Calculated properties

| Compound | Space group | Functional | Result |
|---|---|---|---|
| MnNi4Au | F-43m, #216 | r²SCAN | elastic constant (C11) 271 GPa; elastic constant (C12) 131 GPa; elastic constant (C44) 90.3 GPa |
| MnCmTeO6 | C2/c, #15 | r2SCAN+U | energy above hull 0.0 meV/atom; density 7.41 g/cm³; net moment 0.00 μB per formula unit; formation energy with spin-orbit coupling -2.175 eV/atom |
| SrRh6SiAs3 | P-6m2, #187 | r²SCAN | unscreened plasma energy of free electrons 3.44 eV; least unscreened plasma energy over polarisations 3.23 eV; lowest plasmon 18.61 eV; sunlight absorbed by an opaque piece 46 %; daylight through a 10 nm film 22 %; width of hyperbolic range 0.00 eV |
| ScPd3Al2 | P4/mmm, #123 | r²SCAN | mean Bader basin volume (Sc) 11.1 Å³; mean Bader basin volume (Pd) 22.6 Å³; mean Bader basin volume (Al) 6.6 Å³ |
| Li8HfO6 | R-3, #148 | r²SCAN | volume 8.8 Å³/atom |
| Zr3Cu4Si4 | Immm, #71 | r²SCAN | absorption of a small sphere in water (400 to 700 nm) 11 μm²/μm³; absorption of a small sphere in water (700 to 1350 nm) 5.2 μm²/μm³ |
| BaMnH2Cl8 | C2/m, #12 | r2SCAN+U+rVV10 | field gradient Vzz (Ba) -17.3 ×10²¹ V/m²; field gradient's asymmetry (Ba) 0.57; quadrupole coupling size (Ba) 98.5 MHz; highest NQR line (Ba) 51.9 MHz; field gradient Vzz (Mn) -1.77 ×10²¹ V/m²; field gradient's asymmetry (Mn) 0.43 |
| NaCa2C3H | P4/mbm, #127 | r²SCAN | electron mass (in the ab plane) 1.8 m_e; electron mass (along c) 0.49 m_e |
| Ca4IrAg | C2/c | r²SCAN | energy of formation -0.32 eV/atom |
| FePtGaO6 | P-31c, #163 | r2SCAN+U | energy of formation -1.18 eV/atom |
| C21H16N2 | P-1, #2 | r2SCAN+rVV10 | electron density of states mass 2.4 m_e; effective density of conduction states at 300 K 9.5e+19 per cm³; distance to the next conduction band 0.10 eV; hole mass 6.1 m_e; hole density of states mass 7.9 m_e; effective density of valence states at 300 K 5.6e+20 per cm³ |
| C20H26CdN4O12S2 | P-1 | r2SCAN+rVV10 | volume 9.1 Å³/atom |